Simulation summary

According to DFT (r2SCAN), CdInAsS (R3m) has a theoretical density of 5.127 g cm⁻³, a mean NN distance of 2.573 angstrom, an a-axis lattice constant of 4.252 angstrom, a c-axis lattice parameter of 20.74 angstrom and a ⟨dNN⟩ (As site, 4-fold coordination) of 2.608 angstrom.